Computed values

When the (101) surface of Sc3Se3S (space group Cm) is calculated with r²SCAN, the E_surf is 0.57 J m⁻².

We ran r2SCAN+rVV10 on the 2H-CdI2(01-12) surface (space group #164) and found that its E_surf is 0.20 J m⁻².

We ran r2SCAN+U on the LiMgAsO4(010) surface (space group #62) and found that its E_surf is 0.82 J m⁻².

When the MgBe2N2(001) surface (space group #140) is calculated with r2SCAN+rVV10 (remark: perhaps lowered by a distortion), the E_surf is 2.02 J m⁻².

When the (011) surface of Ag2ZnSiS4 (space group Pc) is calculated with r²SCAN, the E_surf is 0.33 J m⁻².

When the spinel CdCo2O4(211) surface (no spin) is calculated with r2SCAN+U (remark: may be polar), the E_surf is 2.13 J m⁻².

When the CuTaS3(101) surface (space group #62) is calculated with r²SCAN, the E_surf is 0.30 J m⁻².

We ran r2SCAN+rVV10 on the HgAsP(01-15) surface (space group #160) (remark: may be polar) and found that its E_surf is 0.52 J m⁻².

When the BiThTe(101) surface (space group #129) is calculated with r2SCAN+rVV10, the E_surf is 0.80 J m⁻².

We ran r²SCAN on the Sm2RhCu(20-1) surface (space group #11) and found that its E_surf is 1.03 J m⁻².

When the Mn6FeCo(301) surface (space group #123) is calculated with r²SCAN, the E_surf is 2.01 J m⁻².

When the V2Se3(20-1) surface (space group #12) is calculated with r2SCAN+rVV10, the E_surf is 0.18 J m⁻².

When the ordered AgInTe0.5S1.5(001) surface (space group #5) is calculated with r2SCAN+rVV10, the E_surf is 0.47 J m⁻².

We ran r²SCAN on the Y2Ge3(110) surface (space group #71) and found that its E_surf is 0.98 J m⁻².

When the TlPO4(011) surface (space group #63) is calculated with r2SCAN+rVV10, the E_surf is 0.87 J m⁻².

We ran r²SCAN on the (010) surface of Tm5Al2O2 (space group Imma) and found that its E_surf is 1.03 J m⁻².